compound	space group	system	theory	remark	Δρ⊥/ρ0 (orbital, averaged over three axes, Bλ = 100 T·nm) [%]	Δρ⊥/ρ0 (orbital, averaged over three axes, Bλ = 1000 T·nm) [%]	longitudinal Lorentz-force magnetoresistance Δρ/ρ0 (three-axis mean, B × mean free path = 100 T nm) [%]	longitudinal Lorentz-force magnetoresistance Δρ/ρ0 (three-axis mean, B × mean free path = 1000 T nm) [%]
Rh3HfB	Pm-3m, #221	DFT-r2SCAN optimised crystal structure	HSE06 + Boltzmann transport with a constant mean free path	not checked against measurements; its Fermi surface is small, so slight doping could change this greatly; it has a gap, or nearly one, in some functional, so may be no metal	4.5	340	0.056	0.24
PdHf2H2	I4/mmm, #139	DFT-r2SCAN optimised crystal structure	HSE06 + Boltzmann transport with a constant mean free path	not checked against measurements	1.0	31	0.54	15
In2Pd8Se	P4/mmm, #123	DFT-r2SCAN optimised crystal structure	LAK + Boltzmann transport with a constant mean free path	not checked against measurements	2.2	51	0.66	13
Au3SrGe	P4/nmm, #129	DFT-r2SCAN optimised crystal structure	r2SCAN+SOC + Boltzmann transport with a constant mean free path	not checked against measurements	2.6	75	0.94	20
AgCd	Pm-3m	r2SCAN structure	HSE06 + Boltzmann transport with a constant mean free path	not checked against measurements; the lattice has imaginary phonons at 295 K in one or more functionals	0.71	17	0.18	6.7
body-centered cubic Rb	-	DFT-r2SCAN optimised crystal structure	PBEsol + Boltzmann transport with a constant mean free path	not checked against measurements	0.001	0.051	0.001	0.035
SrAg2	Imma	r2SCAN structure, axes a < b < c	HSE06 + Boltzmann transport with a constant mean free path	not checked against measurements	2.2	51	1.3	18
ψ-In2Au3	-	DFT-r2SCAN optimised crystal structure	r2SCAN + Boltzmann transport with a constant mean free path	not checked against measurements; the lattice has imaginary phonons at 295 K in one or more functionals	1.7	49	0.98	21
Heusler InPd2Y	-	DFT-r2SCAN optimised crystal structure	PBEsol + Boltzmann transport with a constant mean free path	not checked against measurements; the lattice has imaginary phonons at 295 K in one or more functionals	1.3	35	0.55	12
MgGa2	P63/mmc	r2SCAN structure	PBEsol + Boltzmann transport with a constant mean free path	not checked against measurements	2.3	58	0.81	13
Ag4Sc	I4/m, #87	DFT-r2SCAN optimised crystal structure	LAK + Boltzmann transport with a constant mean free path	not checked against measurements	1.2	31	0.71	16
RhNiP	P-62m, #189	DFT-r2SCAN optimised crystal structure	HSE06 + Boltzmann transport with a constant mean free path	not checked against measurements	0.99	43	0.23	6.6
Sr2Rh5B4	Fmmm	r2SCAN structure, axes a < b < c	r2SCAN + Boltzmann transport with a constant mean free path	not checked against measurements	1.6	43	0.68	18
CsCl-type PdLi	-	DFT-r2SCAN optimised crystal structure	PBEsol + Boltzmann transport with a constant mean free path	not checked against measurements	0.42	9.2	0.042	0.90
hexagonal Pd2Si	-	DFT-r2SCAN optimised crystal structure	LAK + Boltzmann transport with a constant mean free path	not checked against measurements	1.9	50	0.54	12
Ta3Ru5B2	P4/mbm	r2SCAN structure	r2SCAN+SOC + Boltzmann transport with a constant mean free path	not checked against measurements	1.7	42	0.29	11
InAu2Zr2	P4/mbm, #127	DFT-r2SCAN optimised crystal structure	r2SCAN + Boltzmann transport with a constant mean free path	not checked against measurements	1.5	40	0.59	12
CdZr2	I4/mmm, #139	DFT-r2SCAN optimised crystal structure	PBEsol + Boltzmann transport with a constant mean free path	not checked against measurements	1.9	67	0.88	19
Cu2YGe2	I4/mmm, #139	DFT-r2SCAN optimised crystal structure	PBEsol + Boltzmann transport with a constant mean free path	not checked against measurements	0.91	26	0.69	20
buckhornite (AuBiPb2Te2S3)	-	after r2SCAN structural relaxation, unit cell with a < c < b	LAK + Boltzmann transport with a constant mean free path	not checked against measurements; without dispersion, so weakly bound layers or chains may lie too far apart	1.4	72	0.25	2.7
PtTe	R-3m, #166	DFT-r2SCAN optimised crystal structure	r2SCAN + Boltzmann transport with a constant mean free path	not checked against measurements; without dispersion, so weakly bound layers or chains may lie too far apart	0.74	25	0.58	22
Ru2Y5	C2/c, #15	r2SCAN-relaxed structure, b < c < a	HSE06 + Boltzmann transport with a constant mean free path	not checked against measurements	5.2	110	2.7	45
LaZn2Al2	I4/mmm	r2SCAN structure	LAK + Boltzmann transport with a constant mean free path	not checked against measurements	1.5	41	0.98	26
Al2Nb3C	P4_132, #213	DFT-r2SCAN optimised crystal structure	r2SCAN + Boltzmann transport with a constant mean free path	not checked against measurements	4.0	140	1.5	25